First-principles data

With r2SCAN+rVV10, we obtain for one CO2 molecule in a-SiCN:H with 39 at.% H (modeled as Si36N22C28H54) (diffusion bottleneck in a single cell, its center 2.18 Å from the closest atom of the guest-free glass, closest contact d(O–H) = 2.37 Å) (remark: not checked against measurements; the glass is a bond-switching model; for the intact gas, which may also react with the glass; the top is approximate, as no saddle converged) a percolation barrier for permeation through the glass, measured from the free gas of -0.09 eV, a diffusion energy barrier ΔE_diff (top of the easiest pathway through the glass, with the lowest-energy site as zero) of 0.33 eV and a ZPE-corrected minus uncorrected permeation barrier of 0.02 eV.
With HSE06 on r2SCAN geometries, we obtain for an O atom (bonded to 3 Ga; 2.70 Å from the defect) at interstitial H (charge -1; as H on metal; nearest metals Ga at 1.5 Å, Ga at 2.5 Å, In at 2.5 Å, Ga at 3.0 Å and Ga at 3.2 Å) in non-crystalline In-Ga oxide of metal composition In:Ga = 1:5 (remark: such values missed their lab check; a learned potential made the glass; usually not the lowest form at this charge; includes a lasting rearrangement of the glass) a ¹⁷O quadrupole coupling constant (C_Q) of 4.20 MHz.